r2SCAN + harmonic transition-state theory run on cubic NiSi2 (nickel disilicide) [Fm-3m, #225], N hopping between interstitial positions, N2 atmosphere at 1 bar, treated as a dilute solid solution with no compound precipitation (remark: not checked against measurements) finished: log10 of the permeability in atoms/(m s) (100 °C) = -6.7, log10 of the permeability in atoms/(m s) (400 °C) = 4.8, log10 of the permeability in atoms/(m s) (800 °C) = 10.0
r2SCAN + harmonic transition-state theory run on RuO2 [P42/mnm], B migration by the interstitial mechanism, in the fastest direction, along [001], under 1 bar each of B2H6 and H2, as if the solution stayed dilute and no compound formed (remark: not checked against measurements; run without spin, though r2SCAN would give the crystal moments; beyond the dilute limit, so only a formal value) finished: log10 of the permeability in atoms/(m s) (100 °C) = 37.9, log10 of the permeability in atoms/(m s) (400 °C) = 33.3, log10 of the permeability in atoms/(m s) (800 °C) = 31.3
PBEsol + harmonic transition-state theory on rescaled r2SCAN geometries and vibrations run on cubic TiC (titanium(IV) carbide) [Fm-3m, #225], F hopping between interstitial positions, resting configuration: F substitutes for C and expels it, in F2 gas at 1 bar, ideal dilute solution without compound formation (remark: not checked against measurements; one saddle of the network is mostly a move of host atoms, with an assumed prefactor; a lower path may have been missed; beyond the dilute limit, so only a formal value) finished: log10 of the permeability in atoms/(m s) (100 °C) = -28.9, log10 of the permeability in atoms/(m s) (400 °C) = -7.3, log10 of the permeability in atoms/(m s) (800 °C) = 2.7
RPBE + harmonic transition-state theory on rescaled r2SCAN geometries and vibrations run on hexagonal TaN (tantalum(III) nitride) [P-62m, #189], S hopping between interstitial positions, in its stable configuration S displaces N and occupies its site, along [001], where diffusion is fastest, H2S and H2 partial pressures of 1 bar each, dilute limit assumed, compound formation neglected (remark: not checked against measurements; the small cell strains the interstitial, raising its energy; the small cell strains the saddle, raising its energy; one saddle of the network is mostly a move of host atoms, with an assumed prefactor; a lower path may have been missed) finished: log10 of the permeability in atoms/(m s) (100 °C) = -101.5, log10 of the permeability in atoms/(m s) (400 °C) = -47.8, log10 of the permeability in atoms/(m s) (800 °C) = -22.8
PBEsol + harmonic transition-state theory on rescaled r2SCAN geometries and vibrations run on IrSi [Pnma], Cl migration by the interstitial mechanism, in the fastest direction, along [010], under 1 bar of Cl2, as if the solution stayed dilute and no compound formed (remark: not checked against measurements; the small cell strains the interstitial, raising its energy; the small cell strains the saddle, raising its energy) finished: log10 of the permeability in atoms/(m s) (100 °C) = -57.4, log10 of the permeability in atoms/(m s) (400 °C) = -24.2, log10 of the permeability in atoms/(m s) (800 °C) = -8.8
r2SCAN+rVV10 + harmonic transition-state theory on rescaled r2SCAN geometries and vibrations run on cubic NiAl (nickel monoaluminide) [Pm-3m, #221], I hopping between interstitial positions, resting configuration: I substitutes for Al and expels it, in I2 gas at 1 bar, ideal dilute solution without compound formation (remark: not checked against measurements; the lowest interstitial has a host atom off its site, which may take a high barrier to reach; the small cell strains the interstitial, raising its energy; the small cell strains the saddle, raising its energy; one saddle of the network is mostly a move of host atoms, with an assumed prefactor; reaching this path from the most stable site may cost more) finished: log10 of the permeability in atoms/(m s) (100 °C) = -124.6, log10 of the permeability in atoms/(m s) (400 °C) = -61.2, log10 of the permeability in atoms/(m s) (800 °C) = -31.8